At the DFT-r2SCAN level, interstitial Sc in Nb4N5 [I4/m] (remark: with one Nb atom pushed out of its site) shows a ΔV_rel(Sc_i) of 8.4 Å^3.